formula  symmetry  method  result
PdNi2AuIn2  Cmmm  r2SCAN  lattice constant a 5.491 Å; lattice constant b 8.897 Å; lattice constant c 4.359 Å; density 10.14 g/cm³; mean distance to the nearest neighbour 2.618 Å
Cd7S5SeTe  R3m  r2SCAN  density 5.016 g/cm³; mean distance to the nearest neighbour 2.576 Å; lattice constant a 4.259 Å; lattice constant c 72.95 Å; mean distance from the Cd site to its 4 nearest neighbours 2.611 Å